Computed values

crystal; space group; system; method; remark; result
AlH2(dmap) adsorbed on Al-terminated Ni2Al3(10-11); -; dmap: 1-dimethylamino-2-propoxide; RPBE//rev-vdW-DF2; the same calculation in rev-vdW-DF2 missed its lab check; "adsorption energy (negative if bound) -1.40 eV; formation energy (against Al(s), CH4(g), H2O(g), NH3(g) and H2(g)) 3.69 eV"
reaction Al(iPr-amd)Cl* → Al(iPr-amd)* + Cl* on Al/Cu-terminated η2-CuAl(001) (axes b < c < a); -; iPr-amd: N,N'-diisopropylacetamidinate; rev-vdW-DF2; -; "Al-Cl distance in the transition state (breaking bond) 3.15 Å; magnitude of the transition state's imaginary frequency (rigid slab) 50 cm-1; net Bader charge on the adsorbate in the transition state -1.04 e; zero-point correction to the forward barrier 0.00 eV"
(110) face of silicon with every top atom singly terminated by hydrogen and a subsequent HF loading of 4.8 nm⁻²; -; recoil ejection of H from the surface, kick along the outward normal to the H atom, which has 1 H-Si bond to the surface and lies 0.05 Å below the highest atom, 1.25 nm² cell at 0 K, one trajectory after a recoil of 4.338 eV; r2SCAN molecular dynamics; -; "kinetic energy of the H along the normal (at 1.93 fs) 3.51 eV; kinetic energy of the H along the normal (at 4.21 fs) 2.05 eV; kinetic energy of the H along the normal (at 7.24 fs) 0.95 eV; kinetic energy of the H along the normal (at 11.22 fs) 0.49 eV; kinetic energy of the H along the normal (at 17.9 fs) 0.25 eV"
aqueous cleavage of the Si-O bond of Si(OCH3)2(CH=CH2)-OCH3 by acid hydrolysis with H3O⁺; -; 3 further explicit waters, etchant at 1 mol/L, an alternative to the lowest path found, associative path; r2SCAN-D4/SMD//B3LYP-D4; "this method missed its lab check; probably too high, as the hydronium must stay beside the bond"; Gibbs energy barrier at 25 °C (largest rise from the reactants or any minimum reached first) 78.8 kJ/mol
atomic H adsorbed on Al-terminated RuAl(100) precovered with 1.9 dmbd per nm²; -; 1.61 nm² cell, dmbd: 2,3-dimethylbutadiene; rev-vdW-DF2; -; shortest bond from adsorbate H to surface Ru 1.63 Å
initially bare diamond(100), with symmetric dimers (2×1), after adsorbing 4.0 HCl per nm²; -; removal of one surface atom as CCl2(g), 1.01 nm² cell; RPBE//r2SCAN+rVV10; "not checked against measurements; an upper bound; r2SCAN+rVV10's magnetism here may be an artefact"; removal energy (at the easiest site found, with any ligands taken from the surface) 7.85 eV
monoclinic HfO2; P21/c; Sr on Hf's site next to a vacancy of O, charge +1, spin 1/2, on the O site with 3 Hf at a mean 2.08 Å, about C1 symmetry, nucleus: Sr with 7 O at 2.29 to 3.08 Å, part of the defect, 2.34 Å from the atom with the most spin; r2SCAN on HSE06 geometries; "this charge is never the stable one; the sign means little, as η is near 1"; quadrupole coupling eQVzz/h of ⁸⁷Sr 127 MHz
bare (0001)-oriented Ru; -; "band of the skeletal bend at C bonded to O, Ru and W (mixed with the skeletal bend at C bonded to O and W; skeletal bend at W bonded to four C and four Ru; the higher in wavenumber of 2 such; one mode per cell) at the reacting site after the step W(CO)5* → W(CO)4* + CO* (earlier: W(CO)6 dissociates at its bond to CO), 1.0 nm² cell"; rev-vdW-DF2; "such values missed their lab check in r2SCAN+rVV10; the product may have lower forms"; harmonic wavenumber 388 cm-1
V₂N (vanadium nitride); P3̄1m; antimony-for-vanadium substitution; RPBE on r2SCAN geometries; not checked against measurements; solution energy (against bulk Sb and bulk V) 4.83 eV
normal Hf–O bond near the HfO₂/Si interface on the (001) face; -; 1.7 Å into the amorphous HfO2 from interface 1, the upper (001) face of Si against HfO2, total charge 0, reaction: among the atoms of Hf-O + H2O, a step that breaks Si-O, Hf-O and O-H and forms Si-O, Si-O and O-H; RPBE; "one path at one site in one model; a more direct path may be much lower; more than one step, with one saddle converged; not checked against measurements"; "forward barrier 1.48 eV; reverse barrier 0.14 eV"
α-cristobalite SiO2(101) with 4.9 NH2 per nm²; -; band of the antisymmetric N-H stretch of weakly hydrogen-bonded NH2 bonded to Hf and Si (one mode per cell) at the reacting site after the step N-H* + HfCl4 → N-HfCl3* + HCl, 1.6 nm² cell; HSE06-D3(BJ); "not checked against measurements; one of several forms of this termination; the product may have lower forms"; infrared intensity (per cell, field normal to the surface) 11 km/mol
Si dangling bond (backed by three O) with added NH2 near the interface of SiO2 on Si0.75Ge0.25(001) strained to Si; -; 3.6 Å into the amorphous SiO2 from interface 2; HISS; "one site in one model; the site was built around H, so may be tight; a lower structure may be missing; not checked against measurements"; "binding energy (positive if bound) relative to a free NH2 radical (charge 0 before and after) 5.08 eV; binding energy (positive if bound) relative to a free NH2 radical (Fermi level at the VBM of Si0.75Ge0.25) 5.07 eV; binding energy (positive if bound) relative to a free NH2 radical (Fermi level at mid-gap of Si0.75Ge0.25) 5.08 eV; binding energy (positive if bound) relative to a free NH2 radical (Fermi level at the CBM of Si0.75Ge0.25) 5.08 eV"
bare (101̄0) face of AlN; -; "N atom (in H7NSi3; bonded to 3 Si) of reacted trisilylamine (split into H7NSi3 (on N) and 2 × H (on Al)), coverage 1.08 per nm²"; HSE06 ΔSCF on r2SCAN+rVV10 geometries; "not checked against measurements; other products may be lower"; core-level N 1s binding-energy shift (relative to N bonded to 3 Si in gaseous SiH3(NSi2H6)) -0.85 eV
amorphous Ga-Zn oxide (Ga:Zn = 5:1); -; "Ga atom (with a share of the trapped electrons; neighbours O at 1.97, 1.97, 2.04 and 2.08 Å; nearest metal Ga at 2.44 Å; 2.24 Å from the defect) at interstitial H (charge -1; as a hydroxyl; nearest metals Ga at 2.2 Å, Zn at 2.5 Å, Ga at 2.5 Å, Ga at 2.7 Å and Ga at 3.1 Å)"; DFT (r2SCAN); "not checked against measurements; a learned potential made the glass; metals trap two of the electrons; includes a lasting rearrangement of the glass; without the cell's charged background, about 0.2 eV higher per unit of positive charge; with the core hole its sign may differ"; "initial-state Ga 1s binding-energy shift (relative to its element's mean in the defect-free film) -0.12 eV; initial-state Ga 1s binding-energy shift (relative to the same atom without the defect) -0.23 eV"
hydroxylated bixbyite In2O3(111), with 3.4 bridging OH per nm²; -; reaction O-H* + Ti(OiPr)4 → O-Ti(OiPr)3* + iPrOH (first ligand exchange), 1.78 nm² cell; HSE06-D3(BJ)//r2SCAN+rVV10; "not checked against measurements; a more strongly bound state lies off this path"; adsorption energy before reaction (negative if bound) -2.41 eV
elementary step SiH₂Cl₂(ads) → SiHCl₂(ads) + H(ads) on Ni-terminated δ-Ni₂Si(100) (cell axes b < a < c) at Ni precoverage of 22.9 nm⁻²; -; 1.05 nm² cell; RPBE//rev-vdW-DF2; "the saddle is mainly another motion than the bond's breaking; it binds differently on the clean surface"; energy of the transition state less that on the clean surface, both relative to the gas 1.01 eV
Pt on Ru's site in amorphous Ru37Ta37N26; -; mean over sites; PBEsol on r2SCAN geometries; "not checked against measurements; a learned potential made the glass; only 1 site gave a value; sites were chosen for an easy hop of the host's atom"; "binding energy to a neighbouring Ru vacancy (positive if they attract) 0.11 eV; activation energy of the vacancy hop relative to Ru's own (barrier difference less binding) -0.53 eV"
Cu; Fm3̄m; solute Co on the (100) surface, unreconstructed, with the step along [011], on the vicinal (9 -1 1) surface with terraces 11.4 Å wide, one Co per 7.6 Å of step, with Co as an adatom on the terrace; RPBE on rescaled PBEsol geometries; -; magnetic moment of Co 1.9 μB
interstitially incorporated Na in amorphous Y₂O₃; -; charge +1, Fermi level at mid-gap, mean over cells' lowest sites; DFT (r2SCAN); "not checked against measurements; a learned potential made the glass; the glass settled further in some cells"; solution energy (against bulk Na) -1.51 eV
H-containing amorphous SiBCN (8 at.% H, simulated as Si₂₈B₂₄N₅₄C₈H₁₀); -; one NO molecule, at one cell's lowest site, centred 2.88 Å from the nearest atom of the undisturbed glass, closest contact N to N 2.73 Å; r2SCAN on r2SCAN+rVV10 geometries; "not checked against measurements; the glass is a bond-switching model; bonds of the glass change; the search can miss sites where the gas takes an electron or reacts; for the intact gas, which may also react with the glass; counted from a lower form of the glass"; solution energy (from the free gas, negative if bound) -0.21 eV
rhombohedral BaTiO₃; -; antimony-for-barium substitution; hybrid DFT (HSE06); the host's gap is unsure; "transition level above valence band (+3/+1) 1.06 eV; transition level below conduction band (+3/+1) 3.10 eV"
O vacancy with added 2 H near the interface of SiO2 on Si(001) (model 3); -; 5.6 Å into the amorphous SiO2 from interface 1; TASK; "one site in one model; one charge is only metastable; the passivant doesn't stay bonded at the defect; includes a wider rearrangement of the stack; its rebonding leaves an atom further out short of a bond; the defect moves or rebonds away from this site; the same calculation in HSE06 missed its lab check"; transition level above valence band of Si (+4/0) -1.90 eV
Si–C bond cleavage by HF in the low-k organosilicate cluster model Si(OH)₃-CH₃ in aqueous solution; -; 4 further explicit waters, etchant at 1 mol/L, associative path; LC-ωPBE-D3(BJ)/SMD//B3LYP-D4; this method missed its lab check; "Gibbs energy of the reactant complex relative to the separated reactants (25 °C) 25.1 kJ/mol; Gibbs energy of the first transition state relative to the separated reactants (Si-F forms and 2 H transfers, 25 °C) 71.8 kJ/mol; Gibbs energy of the intermediate relative to the separated reactants (adduct, 25 °C) 35.2 kJ/mol; Gibbs energy of the second transition state relative to the separated reactants (Si-C breaks and 4 H transfers, 25 °C) 171.8 kJ/mol; Gibbs energy of the product complex relative to the separated reactants (25 °C) -81.4 kJ/mol"
corundum (Al₂O₃); -; interstitial silver, in its lowest form at each charge; DFT (r2SCAN); "the same atoms are lower as another defect; not checked against measurements"; "lowest principal value of the elastic dipole (positive if it expands the crystal) (charge +1, Fermi level at the valence band top) 24.0 eV; middle principal value of the elastic dipole (positive if it expands the crystal) (charge +1, Fermi level at the valence band top) 24.0 eV; highest principal value of the elastic dipole (positive if it expands the crystal) (charge +1, Fermi level at the valence band top) 41.2 eV"